Simulation summary

At the r2SCAN+rVV10 level, Hf(OMe)4 adsorbed on bare W(110) (coverage 0.88 per nm², intact) shows a shortest bond from adsorbate Hf to surface W of 2.76 Å, a shortest bond from adsorbate O to surface W of 2.09 Å, a largest Δd(Hf-O) on adsorption of 0.217 Å and a largest Δd(C-O) on adsorption of 0.032 Å.